First-principles data

| Formula | System | Theory | Remark | Result |
|---|---|---|---|---|
| freestanding polar orthorhombic (Pmn2_1) HfO2 (100) slab with 8 cation layers | indexed on a 3.4 × 5.1 × 3.8 Å cell, with 3 H2O taken up on each face per 39 Å² cell | r2SCAN+rVV10 | not checked against measurements | average cation Bader charge in cation layer 1 from the surface (averaged over both surfaces) 2.67 e; average cation Bader charge in cation layer 2 from the surface (averaged over both surfaces) 2.67 e; average cation Bader charge in cation layer 3 from the surface (averaged over both surfaces) 2.66 e; average cation Bader charge in cation layer 4 from the surface (averaged over both surfaces) 2.66 e |
| a free-standing (101) film of 8 cation layers cut from polar orthorhombic (Pca21) Hf0.5Zr0.5O2 | polar axis c, Hf and Zr in alternate planes, with 3 HF taken up on each face per 37 Å² cell | r2SCAN+rVV10 | not checked against measurements; it may have no barrier to the lower form; only metastable | avg. cation Bader charge, cation layer no. 1 from positive polar face 2.72 e; avg. cation Bader charge, cation layer no. 2 from positive polar face 2.67 e; avg. cation Bader charge, cation layer no. 3 from positive polar face 2.67 e; avg. cation Bader charge, cation layer no. 4 from positive polar face 2.67 e; avg. cation Bader charge, cation layer no. 5 from positive polar face 2.68 e; avg. cation Bader charge, cation layer no. 6 from positive polar face 2.67 e |
| Pbcn ZrO2 (100) slab in vacuum (6 cation layers) | indexed on a 5.0 × 5.6 × 5.2 Å cell, in-plane lattice relaxed, with areas as cut, bare | r2SCAN+rVV10 | not checked against measurements; the Pbcn crystal isn't quite a minimum; the film left that phase as it relaxed, and what it became depends on the search | average cation Bader charge in cation layer 1 from the surface (averaged over both surfaces) 2.58 e; average cation Bader charge in cation layer 2 from the surface (averaged over both surfaces) 2.66 e; average cation Bader charge in cation layer 3 from the surface (averaged over both surfaces) 2.67 e |